Computed values

formula; symmetry; system; functional; strain normal to the (001) plane [%]
NbSbP₂O₁₀; No. 99; under biaxial strain of +1.6% in the (001) plane; r2SCAN; -0.723
Cu₂InAlSe₄; No. 82; under biaxial strain of -0.75% in the (001) plane; HSE06; 0.905
AgBiF₄; No. 141; under biaxial strain of +2.4% in the (001) plane; HSE06; -1.864
chalcopyrite ZnSiP2; I-42d; +1% biaxial strain in the (001) plane; r2SCAN; -0.913
RbIn₄I₅; No. 87; under biaxial strain of +1.5% in the (001) plane; HSE06; -0.354
InSnF₅; No. 71; under biaxial strain of +1.5% in the (001) plane; r2SCAN; -0.369
Ni2CuSn; I4/mmm; -2% biaxial strain in the (001) plane; r2SCAN; 2.990
BSi₂As; No. 122; under biaxial strain of +0.75% in the (001) plane; HSE06; -0.486